DFT results

## Al<sub>2</sub>Te<sub>5</sub> in I4/m, no. 87
r²SCAN+rVV10 results
vibrational free energy at 50 K: 26 meV/atom
vibrational free energy at 100 K: 20 meV/atom
vibrational free energy at 200 K: -6 meV/atom
vibrational free energy at 298 K: -42 meV/atom
vibrational free energy at 600 K: -197 meV/atom
vibrational free energy at 1000 K: -461 meV/atom

## SrP<sub>2</sub>O<sub>6</sub> in P2<sub>1</sub>/c, no. 14
DFT-r2SCAN results
square root of the a-axis mean-square displacement of Sr at 298 K: 0.104 Å
u<sub>rms</sub>(Sr) along b at 298 K: 0.090 Å
u<sub>rms</sub>,∥c(Sr, 298 K): 0.095 Å
square root of the a-axis mean-square displacement of P at 298 K: 0.084 Å
u<sub>rms</sub>(P) along b at 298 K: 0.092 Å
u<sub>rms</sub>,∥c(P, 298 K): 0.094 Å

## TiAs in P6<sub>3</sub>/mmc, no. 194
DFT-r2SCAN results
frequency of the highest phonon mode: 305 cm^-1
average phonon wavenumber: 205 cm^-1
Debye temperature θ<sub>D</sub> from the average phonon frequency: 394 K
largest phonon band gap: 0 cm^-1
ZPE: 38.2 meV/atom
specific heat at constant volume at 298 K: 0.372 J/(g K)

## HgCu<sub>2</sub>SiTe<sub>3</sub>Se in Cm, no. 8, p-type carriers
r²SCAN with spin–orbit coupling results
remark: The undoped crystal's own electrons and holes change the coefficient by 10 μV/K or more up to 10¹⁸ per cm³ at 300 K, up to 10¹⁹ at 600 K and up to 10²⁰ at 900 K, and the second set's often at heavier doping and lower temperature too. Those values, of which some even have their sign reversed, hang on the gap, and on giving electrons and holes the same relaxation time. r2SCAN usually makes a gap too narrow. HSE06 gives these bands a gap of 0.59 eV
S at carrier concentration 1e+18 cm⁻³ and T = 900 K: -60 μV K⁻¹
S at carrier concentration 1e+19 cm⁻³ and T = 900 K: -8 μV K⁻¹
S at carrier concentration 1e+20 cm⁻³ and T = 900 K: 195 μV K⁻¹
S at carrier concentration 1e+21 cm⁻³ and T = 900 K: 119 μV K⁻¹

## CsV3O6(SeO3)2 in P63, at 600 K
DFT-r2SCAN results
lattice thermal conductivity κ<sub>L</sub> of an individual 100 nm crystallite along the a axis: 1.4 W m-1 K-1
lattice thermal conductivity κ<sub>L</sub> of an individual 100 nm crystallite along the b axis: 1.4 W m-1 K-1
intragrain lattice thermal conductivity along c for a grain size of 100 nm: 0.66 W m-1 K-1

## CaB6O10 in P21/c, at 300 K
DFT-r2SCAN results
wavenumber below which modes carry 50% of the heat in a polycrystal with 100 nm grains: 74 cm^-1
wavenumber below which modes carry 90% of the heat in a polycrystal with 100 nm grains: 576 cm^-1

## CsCl-type AuCs in Pm-3m, no. 221, n-type carriers
r²SCAN with spin–orbit coupling results
S at carrier concentration 1e+18 cm⁻³ and T = 300 K: -433 μV K⁻¹
S at carrier concentration 1e+19 cm⁻³ and T = 300 K: -240 μV K⁻¹
S at carrier concentration 1e+20 cm⁻³ and T = 300 K: -85 μV K⁻¹
S at carrier concentration 1e+21 cm⁻³ and T = 300 K: -25 μV K⁻¹

## Cs<sub>2</sub>LiYB<sub>6</sub>H<sub>24</sub> in Fm-3, no. 202, n-type carriers
r²SCAN with spin–orbit coupling results
S at carrier concentration 1e+18 cm⁻³ and T = 300 K: -685 μV K⁻¹
S at carrier concentration 1e+19 cm⁻³ and T = 300 K: -487 μV K⁻¹
S at carrier concentration 1e+20 cm⁻³ and T = 300 K: -292 μV K⁻¹
S at carrier concentration 1e+21 cm⁻³ and T = 300 K: -115 μV K⁻¹

## Na5ReO6 in C2/m, at 300 K
DFT-r2SCAN results
lattice component of thermal conductivity (κ<sub>l</sub>): 2.9 W m-1 K-1
isotopically pure lattice thermal conductivity: 2.9 W m-1 K-1
κ<sub>lat</sub> (grain size 100 nm): 2.3 W m-1 K-1
phonon thermal diffusivity D<sub>ph</sub>: 1.1 mm²/s
C<sub>V</sub>: 2.79 MJ/(m³ K)
C<sub>v</sub>-weighted anharmonic phonon linewidth as % of frequency: 4.3

## alpha-AlLiO<sub>2</sub> in R-3m, no. 166, p-type carriers
r²SCAN with spin–orbit coupling results
S at carrier concentration 1e+18 cm⁻³ and T = 300 K: 726 μV K⁻¹
S at carrier concentration 1e+19 cm⁻³ and T = 300 K: 528 μV K⁻¹
S at carrier concentration 1e+20 cm⁻³ and T = 300 K: 329 μV K⁻¹
S at carrier concentration 1e+21 cm⁻³ and T = 300 K: 136 μV K⁻¹

## ZnAgPd<sub>2</sub> in P4/mmm, no. 123
DFT-r2SCAN results
ω<sub>p</sub> (E ∥ a): 6.5 eV
c-axis plasma frequency: 6.7 eV

## Nd<sub>4</sub>Si<sub>3</sub>S<sub>12</sub> in R3c, no. 161
DFT-r2SCAN results
u<sub>rms</sub>,∥c(Nd, 298 K): 0.113 Å
root-mean-square displacement of neodymium perpendicular to the c axis at 298 K: 0.113 Å
u<sub>rms</sub>,∥c(Si, 298 K): 0.091 Å
root-mean-square displacement of silicon perpendicular to the c axis at 298 K: 0.090 Å
u<sub>rms</sub>,∥c(S, 298 K): 0.104 Å
root-mean-square displacement of sulfur perpendicular to the c axis at 298 K: 0.110 Å

## AlGaInSb<sub>3</sub> in Imm2, no. 44, n-type carriers
HSE06 with spin–orbit coupling results
S at carrier concentration 1e+18 cm⁻³ and T = 300 K: -160 μV K⁻¹
S at carrier concentration 1e+19 cm⁻³ and T = 300 K: -110 μV K⁻¹
S at carrier concentration 1e+20 cm⁻³ and T = 300 K: -94 μV K⁻¹

## CaSO4 in P6222, at 600 K
DFT-r2SCAN results
50% quantile of the κ<sub>L</sub>-weighted phonon frequency distribution: 61 cm^-1
90% quantile of the κ<sub>L</sub>-weighted phonon frequency distribution: 193 cm^-1

## Zr3Ta2C5 in R-3m
DFT-r2SCAN results
frequency of the highest phonon mode: 698 cm^-1
average phonon wavenumber: 374 cm^-1
Debye temperature θ<sub>D</sub> from the average phonon frequency: 717 K
largest phonon band gap: 167 cm^-1
ZPE: 69.5 meV/atom
specific heat at constant volume at 298 K: 0.267 J/(g K)

## tetragonal Rh₂UO₆ in P4₂/mnm, at 300 K
DFT-r2SCAN results
lattice component of thermal conductivity (κ<sub>l</sub>): 22 W m-1 K-1
isotopically pure lattice thermal conductivity: 22 W m-1 K-1
κ<sub>lat</sub> (grain size 100 nm): 12 W m-1 K-1
phonon thermal diffusivity D<sub>ph</sub>: 8.3 mm²/s
C<sub>V</sub>: 2.64 MJ/(m³ K)
C<sub>v</sub>-weighted anharmonic phonon linewidth as % of frequency: 0.70

## ZrHfMg<sub>2</sub>N<sub>4</sub> in P2/m, no. 10
r²SCAN with spin–orbit coupling results
intrinsic carrier density at 900 K: 1.7e+16 cm^-3

## Ti<sub>2</sub>La<sub>2</sub>O<sub>7</sub> in C2/m, no. 12, p-type carriers
r²SCAN with spin–orbit coupling results
S at carrier concentration 1e+18 cm⁻³ and T = 300 K: 700 μV K⁻¹
S at carrier concentration 1e+19 cm⁻³ and T = 300 K: 502 μV K⁻¹
S at carrier concentration 1e+20 cm⁻³ and T = 300 K: 308 μV K⁻¹
S at carrier concentration 1e+21 cm⁻³ and T = 300 K: 132 μV K⁻¹

## GeSi<sub>2</sub>As<sub>3</sub> in C2/m, no. 12
r²SCAN+rVV10 results
1D u<sub>rms</sub>(Ge) at 0 K: 0.042 Å
1D u<sub>rms</sub>(Si) at 0 K: 0.050 Å
1D u<sub>rms</sub>(As) at 0 K: 0.043 Å

## Sc<sub>4</sub>SiS<sub>3</sub> in I4/mmm, no. 139
DFT-r2SCAN results
ΔH<sub>f</sub>: -1.8 eV/atom

## HfLa<sub>2</sub>O<sub>5</sub> in Pnma, no. 62, n-type carriers
HSE06 with spin–orbit coupling results
S at carrier concentration 1e+18 cm⁻³ and T = 900 K: -582 μV K⁻¹
S at carrier concentration 1e+19 cm⁻³ and T = 900 K: -386 μV K⁻¹
S at carrier concentration 1e+20 cm⁻³ and T = 900 K: -206 μV K⁻¹
S at carrier concentration 1e+21 cm⁻³ and T = 900 K: -96 μV K⁻¹

## Cs<sub>2</sub>LiIrC<sub>6</sub>N<sub>6</sub> in Fm-3m, no. 225
DFT-r2SCAN results
remark: has imaginary modes; without LO-TO splitting
highest Γ-point phonon frequency: 2242 cm^-1

## BiTeI in P3m1
r²SCAN with spin–orbit coupling results
remark: The undoped crystal's own electrons and holes change the coefficient by 10 μV/K or more up to 10¹⁹ per cm³ at 600 K and up to 10¹⁹ at 900 K, and the second set's often at heavier doping and lower temperature too. Those values, of which some even have their sign reversed, hang on the gap, and on giving electrons and holes the same relaxation time. r2SCAN usually makes a gap too narrow. HSE06 gives these bands a gap of 0.44 eV
300 K conductivity-to-relaxation-time ratio (undoped): 0.0021 ×10¹⁸ per Ω m s
600 K conductivity-to-relaxation-time ratio (undoped): 0.14 ×10¹⁸ per Ω m s
900 K conductivity-to-relaxation-time ratio (undoped): 0.75 ×10¹⁸ per Ω m s

## Ga2AlSb3 in I-4m2
r²SCAN with spin–orbit coupling results
remark: The undoped crystal's own electrons and holes change the coefficient by 10 μV/K or more up to 10¹⁹ per cm³ at 900 K, and the second set's often at heavier doping and lower temperature too. Those values hang on the gap, and on giving electrons and holes the same relaxation time. r2SCAN usually makes a gap too narrow. HSE06 gives these bands a gap of 0.96 eV
Seebeck tensor component S<sub>aa</sub> at 600 K without doping: -335 μV K⁻¹
Seebeck tensor component S<sub>aa</sub> at 900 K without doping: -242 μV K⁻¹
undoped c-axis Seebeck coefficient at 600 K: -225 μV K⁻¹
undoped c-axis Seebeck coefficient at 900 K: -148 μV K⁻¹

## Al<sub>2</sub>MgTe<sub>3</sub>Se in P1, no. 1
DFT-r2SCAN results
powder d<sub>eff</sub>: 19.7 pm/V
largest second-harmonic generation d coefficient for all-parallel polarisations: 31.9 pm/V
Miller's delta: 0.154 pm/V

## Ca<sub>2</sub>NCl in R-3m, no. 166, p-type carriers
r²SCAN with spin–orbit coupling results
remark: The holes are so heavy that they may hop rather than move in bands, which the calculation assumes
S at carrier concentration 1e+18 cm⁻³ and T = 600 K: 896 μV K⁻¹
S at carrier concentration 1e+19 cm⁻³ and T = 600 K: 698 μV K⁻¹
S at carrier concentration 1e+20 cm⁻³ and T = 600 K: 500 μV K⁻¹
S at carrier concentration 1e+21 cm⁻³ and T = 600 K: 301 μV K⁻¹

## Ti<sub>2</sub>O<sub>9</sub>P<sub>2</sub> in C2/m, no. 12
DFT-r2SCAN results
specific heat at constant volume at 298 K: 0.693 J/(g K)

## IrSm<sub>2</sub>K<sub>2</sub>O<sub>7</sub> in R-3c, no. 167, at 300 kelvin
DFT-r2SCAN results
percentage ratio of third-order to harmonic forces under classical thermal sampling: 16
% of heat-carrying phonon scattering from 4ph processes: 9
percentage contribution of tunneling to thermal conductivity: 10

## Zr<sub>2</sub>PdNaF<sub>11</sub> in C2/m, no. 12
DFT-r2SCAN results
remark: has imaginary modes
most negative phonon frequency: -46 cm^-1
frequency of the highest phonon mode: 663 cm^-1
highest long-wavelength LO phonon frequency ω<sub>LO</sub>: 663 cm^-1

## AuAgF<sub>3</sub> in Pmmn, no. 59
DFT-r2SCAN results
remark: has imaginary modes; without LO-TO splitting
highest Γ-point phonon frequency: 502 cm^-1

## ScAg<sub>3</sub>F<sub>6</sub> in P6<sub>3</sub>22, no. 182
DFT-r2SCAN results
remark: has imaginary modes; without LO-TO splitting
highest Γ-point phonon frequency: 575 cm^-1

## AlGa<sub>3</sub>P<sub>4</sub> in I-42m, no. 121
DFT-r2SCAN results
centre of the most intense infrared absorption band: 429 cm^-1
integrated intensity of the strongest infrared absorption band: 980 km/mol
total infrared absorption intensity: 2906 km/mol
highest polar LO phonon frequency: 463 cm^-1